Computed values

When LaNi₂PbSi in I4mm is calculated with r2SCAN, the formation energy is -0.51 eV/atom. We ran PBE+U on NaGeVO₅ in C2/c and found that its formation energy is -2.21 eV/atom. We ran AM05 on Ag₂PdGeO₄ in I-4m2 and found that its formation energy is -0.48 eV/atom. When Fe₃Co₂Ni in P4/mmm is calculated with PBEsol, the formation energy is 0.02 eV/atom. We ran vdW-DF-C09 on Pb₂GaTaN₄ in P4mm (remark: doubtful: it includes the strain energy of another functional's geometry) and found that its formation energy is -0.40 eV/atom. When ordered Sr₀.₅Ca₀.₅HfO₃ in Pmm2 is calculated with revTPSS (remark: doubtful: it includes the strain energy of another functional's geometry), the formation energy is -3.34 eV/atom. In the lab, NaHSeO4 (phase not stated) shows a formation enthalpy of -822.23 kJ/mol, or -1.2174 eV/atom (single crystal, 298.15 K, solution calorimetry). When sodium hydrogen selenate in P2₁/c is calculated with MACE-MPA-0 (machine-learned potential), the formation energy is -1.23 eV/atom. When ordered Zr₀.₂₅Ti₀.₇₅Si in Pm is calculated with PBEsol, the formation energy is -0.87 eV/atom. When Zn3SeTe2 in I-4m2 is calculated with LDA, the formation energy is -0.46 eV/atom. When Sr₂SeSO₆ in Pm is calculated with PBEsol, the formation energy is -2.15 eV/atom. When Ce3ZrO8 in C2/c is calculated with r2SCAN (remark: doubtful: it includes the strain energy of another functional's geometry), the formation energy is -3.70 eV/atom. We ran r2SCAN+rVV10 on Na₂FeO₃ in Cmc2₁ (remark: doubtful: it includes the strain energy of another functional's geometry) and found that its formation energy is -1.66 eV/atom. When W4Se5Te3 in P3m1 is calculated with PET-OMAD-S+D3(BJ) (machine-learned potential), the formation energy is -0.36 eV/atom. When Mo2Sn2S7Se in P3m1 is calculated with PBE (remark: doubtful: it includes the strain energy of another functional's geometry), the formation energy is -0.31 eV/atom. We ran PBE on MnLaYO₄ in I4mm and found that its formation energy is -2.71 eV/atom. We ran PBEsol on Sr₂TiMnO₆ in P4/mmm (remark: not the ground state) and found that its formation energy is -2.83 eV/atom. We ran PET-OMAD-S (machine-learned potential) on Al8PAs6Sb in Pmm2 and found that its formation energy is -0.39 eV/atom. When Sb2STe2 in R3m is calculated with PBE+D3(BJ), the formation energy is -0.17 eV/atom. When Ga2GeSiO7 in Cm is calculated with optB88-vdW (remark: doubtful: it includes the strain energy of another functional's geometry), the formation energy is -2.21 eV/atom. When Nb₂CSn MAX phase is calculated with PBE, the formation energy is -0.49 eV/atom. When ordered WS₁.₂Se₀.₈ in Cm is calculated with r2SCAN+D3(BJ), the formation energy is -0.83 eV/atom. We ran AM05 on TiZr2S4Se2 in P-3m1 (remark: doubtful: it includes the strain energy of another functional's geometry) and found that its formation energy is -1.40 eV/atom. When Fe4N (P-43m) is measured, the formation enthalpy is -11.1 kJ/mol (cubic, 298 K). We ran PBE on tetrairon nitride in P-43m (remark: doubtful: it includes the strain energy of another functional's geometry) and found that its formation energy is 0.32 eV/atom. When Pb₂SnTiO₆ in P4/mmm is calculated with r2SCAN (remark: doubtful: it includes the strain energy of another functional's geometry), the formation energy is -2.11 eV/atom. When CuIn5Se8 in F-43m is calculated with r2SCAN, the formation energy is -0.64 eV/atom. When FeCo3Ni2 in P3m1 is calculated with PBEsol, the formation energy is 0.02 eV/atom. When PdCuSn₈ in C222 is calculated with PBEsol, the formation energy is -0.16 eV/atom. We ran PET-OMat-S (machine-learned potential) on CoAu₃AgCd₃ in P4mm and found that its formation energy is 0.03 eV/atom. We ran MACE-MPA-0 (machine-learned potential) on Ca3ZnO4 in Pm-3m and found that its formation energy is -2.63 eV/atom. When Ni2PI in R-3m is calculated with PBEsol, the formation energy is -0.20 eV/atom. We ran r2SCAN on ordered Cd₀.₅Zn₀.₅S in P3m1 (remark: doubtful: it includes the strain energy of another functional's geometry) and found that its formation energy is -0.87 eV/atom. We ran r2SCAN on a sheet of TiMoS4 (remark: doubtful: it includes the strain energy of another functional's geometry) and found that its formation energy is -1.08 eV/atom.